Computed values

a short-circuited metal-insulator-metal stack (metal: Al(001), insulator: wurtzite AlN(0001)) (8 cation monolayers numbered in the direction of the polarization, single-domain state, abrupt contacts to face-centred cubic Al strained onto the film) was studied in r2SCAN+rVV10 (remark: not checked against measurements; an electrode reconstructed), where its mean cation Bader charge in cation plane 7 equals 2.39 e and its mean cation Bader charge in cation plane 8 equals 2.17 e.

The reaction O-SiH3* + N2H4 → O-SiH2(NHNH2)* + H2 (co-reactant's ligand exchange; following O-H* + SiH3(NiPr2) → O-SiH3* + HNiPr2; the grafted Si is bonded to one O of the surface) on α-cristobalite SiO₂(101) with 4.9 single Si-OH groups per nm² (cell cross-section 1.63 nm² parallel to the surface) was studied in ωB97M-V//r2SCAN+rVV10 with a CCSD(T) cluster correction (remark: not checked against measurements), where its adsorption energy before reaction (negative if bound) equals -0.86 eV, its reaction energy (from the separated reactants to the separated products) equals -0.84 eV, its reaction energy (from the separated reactants to the adsorbed products, before desorption) equals -0.91 eV and its desorption energy of the gaseous product equals 0.07 eV.

the dissociative attachment process e + PbF₄ → F⁻ + PbF₃ in the gas phase was studied in ωB97M-V//ωB97X-D3(BJ) (remark: not checked against measurements), where its thermochemical threshold energy at 0 K equals -0.28 eV.

a freestanding polar orthorhombic (Pmn2_1) HfO₂ (100) slab with 3 cation layers (clean slab, indexed to a 3.4 × 5.1 × 3.8 Å bulk cell) was studied in r2SCAN+rVV10 (remark: not checked against measurements; it may have no barrier to the lower form; only metastable), where its effective coordination number in cation layer 1 (counted from the surface, mean of both faces) equals 4.9 and its effective coordination number in cation layer 2 (counted from the surface, mean of both faces) equals 5.4.

the reaction Si(CH₃)(OSiH₃)₃ + H₂SO₄ → Si(CH₃)(OSiH₃)₂(OS(O)₂(OH)) + SiH₃(OH) in aqueous solution (1 mol dm⁻³ in pure water, undissociated forms, no explicit solvent) was studied in ωB97M-V/SMD//B3LYP-D4 (remark: checked against only a few measurements), where its Gibbs energy of reaction at 25 °C equals 14.0 kJ/mol and its electronic energy of reaction equals 5.3 kJ/mol.

Within LAK on r2SCAN geometries, an O atom (neighbours Zn at 1.96 Å (which has 4 O), Zn at 2.01 Å (4 O), Zn at 2.12 Å (5 O), In at 2.21 Å (6 O); H at 2.19 Å; 2.19 Å from the defect) at interstitial H (charge 0; as H on metal; nearest metals Zn at 1.9 Å, Zn at 2.2 Å, Zn at 2.7 Å, Zn at 2.7 Å and Zn at 2.9 Å) in indium zinc oxide (amorphous, 1 In per 3 Zn) (remark: a learned potential made the glass; this form is never the stable one in HSE06) is found to have a net s spin on the atom (in its PAW sphere) of 0.008 electrons and a net p spin on the atom (in its PAW sphere) of 0.146 electrons.

An O atom (bonded to 1 Al at 1.75 Å, 1 Zn at 1.93 Å and 1 In at 2.05 Å; 0.2 Å into the amorphous InGaZnO4 from the interface) in a stack of Al₂O₃ on InGaZnO₄ (both amorphous) was studied in r2SCAN ΔSCF on HSE06 geometries (remark: atoms' shifts narrowly missed their lab check; one small model of the interface), where its core-level O 1s binding-energy shift (relative to the mean line inside the amorphous InGaZnO4) equals 0.76 eV.

the HF₂⁻-induced splitting of the Al–O bond in a water-solvated aluminum silicate cluster (Al(OH)₂(H₂O)-OSi(OH)₃) (3 additional explicit water molecules, 1 M etchant, pathway in which the metal first binds the incoming group) was studied in B3LYP-D4/C-PCM (remark: this method missed its lab check; the metal has fewer neighbors than in many solids, so may react far more easily than its film; the metal may hold too few waters; ωB97M-V's barriers on metals are below measured ones; forms with a further bridge, which can be much lower, were left out), where its Gibbs energy rise at 25 °C (between the two points that set ωB97M-V's barrier) equals 57.7 kJ/mol.

Within ωB97M-V/C-PCM//B3LYP-D4, H₂O + SiBr(SiH₃)₃ → HBr + Si(OH)(SiH₃)₃ (in water) (1 mol dm⁻³ in pure water, undissociated forms, no explicit solvent) (remark: checked against only a few measurements) is found to have a Gibbs energy of reaction at 25 °C of 20.0 kJ/mol.

Within RPBE//rev-vdW-DF2, CH₃C(N)CH₂O_ads on copper (111) (remark: the same calculation in rev-vdW-DF2 missed its lab check) is found to have a formation energy (against CH4(g), NH3(g), H2O(g) and H2(g)) of 5.51 eV.

Within PBE0-D3(BJ)/SMD//B3LYP-D4 with 12 explicit outer waters, the reaction [Cu(CN)(H₂O)₃] + CN⁻ ⇌ [Cu(CN)₂(H₂O)₂]⁻ + H₂O in aqueous solution (ligand, in any protonation state: cyanide) (remark: the same calculation in ωB97M-V/SMD missed its lab check; the method's mean absolute error on like measurements is 2.2 log units) is found to have a log10 of the binding constant at 25 °C of 11.2.

the reaction Ir(cyclo[CH2CH2CHCHCH2CHCHCH])* → Ir* + cyclo[CH2CH2CHCHCH2CHCHCH]* on Al/Ir-terminated IrAl(110) was studied in harmonic transition-state theory on rev-vdW-DF2 (remark: this method missed its lab check on barriers), where its log10 of the forward rate constant in s⁻¹ (200 °C) equals -12.9, its log10 of the forward rate constant in s⁻¹ (300 °C) equals -8.2, its log10 of the forward rate constant in s⁻¹ (400 °C) equals -5.0 and its log10 of the backward rate constant in s⁻¹ (300 °C, per site at unit coverages) equals 2.5.